r2SCAN gives a (010)-oriented surface of magnesium boride MgB7 (Imma) (B termination above B and 3 B, from the bulk band edges) a CBM depth below vacuum of 3.10 eV.
HSE06 predicts that a C18H12F4MnN2O6(10-1) slab (P-1) (H (out of CH) termination above HO2F (out of CH2O2F), F (out of CNF), C and 2 C, from the bulk band edges) has a valence band maximum below the vacuum level of 6.48 eV.
r²SCAN+rVV10 with HSE06 band edges gives a C-for-P substitution in AsMgPSn (I212121) an unpaired electron number in the q = 0 state of 1 and an unpaired electron number in the q = -1 state of 0.00.
HSE06 predicts that a Mg-for-Hf substitution paired with a Sr-for-Hf substitution in monoclinic HfO2 (P21/c) (remark: the host may rearrange around Mg_Hf–Sr_Hf(+1); a lower state of Mg_Hf–Sr_Hf(+1) may be missing) has a total magnetic moment in charge state +1 of 1 μB.
r²SCAN with HSE06 band edges predicts that Rh on Al's site in α-Al2O3 (R-3c) (remark: further charges may be stable) has an ε(+2/+3) − E_v of 0.23 eV, an E_c − ε(+2/+3) of 7.86 eV, an ε(+1/+2) − E_v of 0.85 eV, an E_c − ε(+1/+2) of 7.25 eV, an ε(0/+1) − E_v of 1.95 eV and an E_c − ε(0/+1) of 6.15 eV.
r²SCAN+rVV10 with HSE06 band edges gives a Eu-for-Na substitution in sodium lead iodide Na2PbI4 (Cmmm) an unpaired electron number in the q = +1 state of 7, an unpaired electron number in the q = -1 state of 7 and an unpaired electron number in the q = -2 state of 8.
r2SCAN gives a neutral N vacancy in tantalum nickel nitride Ta4Ni2N (Fd-3m) (at the N-rich extreme) an E_f of 4.36 eV.
r2SCAN predicts that a (001)-oriented surface of Ba5SrAu5 intermetallic (C2/m) (half a plane of Ba termination above BaAu) has an isotropic surface stress f (tensile positive) of 0.2 N/m.